compound; space group; case; functional; remark; result
W3Ge2Si4(010); #12; 9.2 Å slab; PW91; -; average DOS within approximately ±0.2 eV of the Fermi level 0.564 states/eV per atom
rock-salt TiC; Fm-3m; (001) surface, 8.6 Å film; DFT (LDA); -; average DOS within approximately ±0.2 eV of the Fermi level 0.182 states/eV per atom
NiAs2; -; (111) film, about 10 Å thick; DFT-PBE; doubtful; average DOS within approximately ±0.2 eV of the Fermi level 0.454 states/eV per atom
zinc-blende TaC; -; -; DFT (LDA); -; "average DOS within approximately ±0.2 eV of the Fermi level 0.379 states/eV per atom; ⟨vF⟩ 6.667 10⁵ m/s"